First-principles data

zinc-blende InP (F-43m), (110) surface, 8.4 Å film | revPBE (remark: doubtful: it includes the strain energy of another functional's geometry) | surface energy γ: 0.49 J m-2; vs observed: surface energy = 0.86 J/m² (single crystal, (110) face, indentation bend fracture)
zinc-blende AlAs (F-43m), (110) surface, 14.1 Å film | PBE+D3 (remark: doubtful: it includes the strain energy of another functional's geometry) | surface energy γ: 0.91 J m-2
orthorhombic Pd2CoTi3Ge3(110) slab (Amm2), thickness t = 5.3 Å | DFT (r2SCAN) (remark: doubtful: it includes the strain energy of another functional's geometry) | surface energy γ: 1.94 J m-2
InSb(110) slab, thickness t = 13.8 Å | rev-vdW-DF2 (remark: doubtful: it includes the strain energy of another functional's geometry) | surface energy γ: 0.48 J m-2
trigonal CuLuNI(11-20) slab (P3m1), thickness t = 5.6 Å | DFT (PBEsol) | surface energy γ: 0.78 J m-2
half-Heusler NiHfSi(110) slab, thickness t = 6.1 Å | DFT (PBEsol) | surface energy γ: 2.54 J m-2
tetragonal CaC2(110) slab, thickness t = 13.5 Å | LAK (remark: doubtful: it includes the strain energy of another functional's geometry) | surface energy γ: 0.47 J m-2
rhombohedral GaAuMg2Li4(11-20) slab (R3m), thickness t = 6.9 Å | WC (remark: doubtful: it includes the strain energy of another functional's geometry) | surface energy γ: 0.94 J m-2
orthorhombic InScYN3(010) slab (Imm2), thickness t = 9.5 Å | r²SCAN+D3(BJ)-ATM | surface energy γ: 1.23 J m-2
trigonal SiC2(11-20) slab (P-3m1), thickness t = 8.7 Å | Tersoff (force field) | surface energy γ: 1.51 J m-2
rutile SnO2(100) slab (P42/mnm), thickness t = 9.7 Å | DFT (PBEsol) (remark: doubtful: it includes the strain energy of another functional's geometry) | surface energy γ: 1.31 J m-2
Au (Im-3m), (110) surface, 6.9 Å film | PBE+rVV10L (remark: doubtful: it includes the strain energy of another functional's geometry) | surface energy γ: 1.07 J m-2; vs observed: Au (Fm-3m): mean surface energy = 1.35 J/m²
orthorhombic ordered W0.6Mo0.4Si2(001) slab (Fmmm), thickness t = 11.3 Å | DFT (r2SCAN) | surface energy γ: 2.27 J m-2
orthorhombic Sn2Au(100) slab (Pbca), thickness t = 3.5 Å | DFT (r2SCAN) (remark: doubtful: it includes the strain energy of another functional's geometry) | surface energy γ: 0.53 J m-2
Pt2Pd4GeSi2 (Amm2), (110) surface, 6.9 Å film | DFT (r2SCAN) (remark: doubtful: it includes the strain energy of another functional's geometry) | surface energy γ: 1.48 J m-2
ZrWN2O2 (Pc), (010) surface, 10.2 Å film | DFT (PBE) | surface energy γ: 0.21 J m-2